compound; symmetry; method; calculated direct band gap [eV]
Ca2ZrTiO6; Fm-3m; HSEsol; 3.877